Calculated properties

compound  symmetry  system  method  largest on-site spin moment [μB]  experimental value
Li4MnTe3O12  P2  -  PBE+U  3.150  -
AgNiHf2F11  C2/m  -  PBE+U  1.860  -
LaCo2BiO6  R32  on the lattice of LaTi2BiO6  HSE06  2.199  -
Rb2Mn2Ge2O7  P-31m  -  PBE+U  4.630  -
Ba5VSn4O15  Cmmm  -  r²SCAN  1.050  -
Ba3NiO4F  I4/mcm  -  r²SCAN  1.850  -
Li2Ni3F8  R-3m  -  LDA  1.656  -
ScVCl6  P-31m  -  HSE06  1.754  -
La2MnNiO6  Fm-3m  -  LDA  2.497  La2MnNiO6 (double perovskite): ordered moment = 3 μB (ceramic, for Mn, neutron diffraction)
Sc3Fe2Si3  Cmcm  -  PBE  0.000  -
LiMnP2O7  P2_1  -  PBE+U  3.890  -
Ta11Nb2Cr6Fe7  R-3m  -  PBE  1.630  -